compound; symmetry; system; method; remark; result
Se2Te; No. 166; 2D slab, 5 ML; optPBE-vdW; -; cleavage energy 0.3 J/m2
AsGa4N2P; No. 6; magnesium replacing gallium (MgGa) (site 1 of 4), site fraction 1/16; r2SCAN; -; density of states within about 0.4 eV of the Fermi level 0.122 states/eV per atom
C2MoNb2Ta; No. 156; boron replacing carbon (BC) (next to 6 Nb), site fraction 1/8; r2SCAN; -; "lattice constant a 3.117 Å; lattice constant c 9.769 Å; mean distance from the doped site to its 6 nearest neighbours 2.217 Å; change in volume per atom 0.603 %"
CuGaY2; No. 123; mercury replacing gallium (HgGa), site fraction 1/8; optB88-vdW; doubtful: it includes the strain energy of another functional's geometry; substitution energy 0.3 eV
CsLiPbSe2; No. 12; (010) face, slab thickness = 9.0 Å; HSE06; -; theoretical band gap 2.6 eV
BC5Ga6Nb12; No. 162; -; SevenNet-l3i5 (machine-learned potential); -; "transverse speed of sound in a polycrystal 2.995 km/s; elastic Debye temperature 406.6 K"
Br2Cl4Cs2S; No. 139; (100) face, slab thickness = 11.1 Å; TASK; -; electron affinity 3.8 eV
BeMgO4Zn2; No. 121; (100) face, slab thickness = 4.4 Å; HSE06; -; theoretical smallest direct gap 1.567 eV
ZrI2Cl; Amm2; S substituting for I (site 2 of 3), 1 in 16; PET-OMat-S+D3(BJ) (machine-learned potential); -; substitution energy -0.2 eV
ordered CdS0.25Te0.75; No. 31; arsenic replacing tellurium (AsTe) (site 2 of 2), 8.33% As-doped; HSE06; -; "theoretical widest gap near the Fermi level 1.437 eV; theoretical gap between filled and empty levels 0.000 eV"
AgCu4Ni2Pt; No. 25; -; r2SCAN; -; "density of states within about 0.4 eV of the Fermi level 0.774 states/eV per atom; shear modulus (Hill average) 60.47 GPa; Young's modulus (Hill average) 162.9 GPa; energy of mixing from Ni3AgCu4 and Pt3AgCu4 in the Pmm2 structure -16.54 meV/atom; Poisson's ratio (Hill average) 0.347; longitudinal speed of sound in a polycrystal 4.790 km/s"
ordered La2Zn0.5Cd0.5As4; No. 121; -; PBEsol; -; theoretical band gap 0.0 eV